Computed values

a mean-field microkinetic model on r2SCAN+rVV10//rev-vdW-DF2 (worse than guessing on published processes) run on thermal ALD of Rh on Rh(111) from Rh(EtCp)(CO)2, then N2O, doses: 10 Pa for 2 s then 100 Pa for 10 s, with 5 s purges (remark: this model missed its lab check; the model has no sink for the precursor's carbon, so any that stays limits growth; the slab's lower magnetic state isn't used; no growth of Rh, with solid C favoured; that may be false, as this functional puts deposition too far uphill) finished: net Rh growth per cycle (100 °C) = 0.00 atoms/nm²